Computed values

At the a mean-field microkinetic model on rev-vdW-DF2 (worse than guessing on published processes) level, thermal ALD of TiSi2 on Si-terminated C54-TiSi2(111) from Ti(CH3)Cl3, then Si2Cl6, then H2 (doses: 10 Pa for 2 s then 100 Pa for 10 s then 100 Pa for 10 s, with 5 s purges) (remark: this model missed its lab check; the model has no sink for the precursor's carbon, so any that stays limits growth; saturation is unsure, as dense layers rebuild the surface; etching, with solid C favoured; that may be false, as this functional puts deposition too far uphill; etching may be this functional's error) shows a net per-cycle Si growth at 300 °C of -0.44 atoms/nm² and a net per-cycle Ti growth at 300 °C of -0.22 atoms/nm².

According to a mean-field microkinetic model on optB88-vdW//rev-vdW-DF2 (worse than guessing on published processes), thermal ALD, film: WSi2, starting surface: tetragonal WSi2(112), Si-terminated, pulse sequence: WO2Cl2, SiH3N(CH3)2 (doses: 10 Pa for 2 s then 100 Pa for 10 s, with 5 s purges) (remark: this model missed its lab check; some by-products' volatility is assumed; saturation is unsure, as dense layers rebuild the surface; no growth of WSi2, with solid SiO2 favoured; that may be false, as this functional puts deposition too far uphill) has a net per-cycle Si growth at 300 °C of 0.00 atoms/nm², a net per-cycle W growth at 300 °C of 0.00 atoms/nm², a net per-cycle Si growth at 400 °C of 0.00 atoms/nm² and a net per-cycle W growth at 400 °C of 0.00 atoms/nm².

According to a mean-field microkinetic model on rev-vdW-DF2 (worse than guessing on published processes), thermal ALD of TaSi2 on Si-terminated TaSi2(10-12) from TaF5, then SiH3Cl (doses: 10 Pa for 2 s then 100 Pa for 10 s, with 5 s purges) (remark: this model missed its lab check; some by-products' volatility is assumed; saturation is unsure, as dense layers rebuild the surface; no growth of TaSi2; that may be false, as this functional puts deposition too far uphill) has a net per-cycle Si growth at 100 °C of 0.0068 atoms/nm² and a net per-cycle Ta growth at 100 °C of 0.00 atoms/nm².